Formula & Space group & Functional & Auxiliary-field QMC cohesive energy E$_{coh}$ [eV/atom] & Correlation share of E$_{coh}$ [%] & expt. \\
\hline
cesium sodium antimonide Cs$_{2}$NaSb & Cmcm, No. 63 & AFQMC on cohesion (with the RPA's size correction) & 1.85 & 57 & - \\
copper magnesium tin telluride Cu$_{2}$MgSnTe$_{4}$ & I$\bar{4}$2m, No. 121 & AFQMC on cohesion (with the RPA's size correction) & 3.108 & 51 & - \\
Sn$_{2}$SeS & Pmc2$_{1}$, No. 26 & AFQMC on cohesion (with the RPA's size correction) & 3.631 & 55 & - \\
GeSiO4 & I-4 & AFQMC on cohesion (with the RPA's size correction) & 5.724 & 34 & - \\
indium aluminum phosphide In$_{3}$AlP$_{4}$ & I$\bar{4}$2m, No. 121 & AFQMC on cohesion (with the RPA's size correction) & 3.624 & 45 & - \\
Ba$_{2}$CaTeO$_{6}$ & Fm$\bar{3}$m, No. 225 & AFQMC on cohesion (with the RPA's size correction) & 5.13 & 42.6 & - \\
calcium magnesium oxide CaMg$_{3}$O$_{4}$ & Cmmm, No. 65 & AFQMC on cohesion (with the RPA's size correction) & 5.18 & 32 & - \\
zinc blende GaAs & - & AFQMC on cohesion (with the RPA's size correction) & 3.39 & 48.9 & cohesive energy 146 kcal/mol (ZnS type, atomization enthalpy at 298 K, thermochemical cycle) \\
anti-Ruddlesden-Popper Ba4Sb2O & I4/mmm & AFQMC on cohesion (with the RPA's size correction) & 4.00 & 40 & - \\
gallium aluminum nitride Ga$_{2}$AlN$_{3}$ & Imm2, No. 44 & AFQMC on cohesion (with the RPA's size correction) & 4.99 & 41.5 & - \\
GaF3 & R-3c & AFQMC on cohesion (with the RPA's size correction) & 4.252 & 29 & cohesive energy 4.35 eV per atom (heats of formation) \\
MgMoN2 & P63/mmc & AFQMC on cohesion (with the RPA's size correction) & 5.527 & 66 & - \\
Ca$_{4}$P$_{2}$O & I4/mmm, No. 139 & AFQMC on cohesion (with the RPA's size correction) & 4.274 & 36 & - \\
yttrium aluminum nitride YAl$_{2}$N$_{3}$ & Cmc2$_{1}$, No. 36 & AFQMC on cohesion (with the RPA's size correction) & 5.97 & 35 & - \\
tetragonal KN$_{3}$ & - & AFQMC on cohesion (with the RPA's size correction) & 3.951 & 61 & - \\
Sr4SbAsO & I4mm & AFQMC on cohesion (with the RPA's size correction) & 3.95 & 38 & - \\
CaSn(BO$_{3}$)$_{2}$ & R$\bar{3}$, No. 148 & AFQMC on cohesion (with the RPA's size correction) & 6.049 & 31 & - \\
SrBe3O4 & P-62c & AFQMC on cohesion (with the RPA's size correction) & 5.936 & 26 & - \\
Ba2SeO5 & I4mm & AFQMC on cohesion (with the RPA's size correction) & 4.65 & 49 & - \\
MgAl2O4 spinel & Fd-3m & AFQMC on cohesion (with the RPA's size correction) & 6.16 & 29 & cohesive energy 6.101 eV per atom \\
Sr2TeF2 & I4/mmm & AFQMC on cohesion (with the RPA's size correction) & 4.83 & 26 & - \\
Sr$_{2}$GeO$_{4}$ & P$\bar{3}$m1, No. 164 & AFQMC on cohesion (with the RPA's size correction) & 5.278 & 36 & - \\
Ba$_{2}$OTe & P4/nmm, No. 129 & AFQMC on cohesion (with the RPA's size correction) & 4.661 & 34 & - \\
rubidium sodium gallium fluoride Rb$_{2}$NaGaF$_{6}$ & Fm$\bar{3}$m, No. 225 & AFQMC on cohesion (with the RPA's size correction) & 4.18 & 28.7 & - \\